DFT results

Calculations on the (111) surface of B2 ScPt (Pm-3m) with PBEsol yield a WF of 3.61 eV.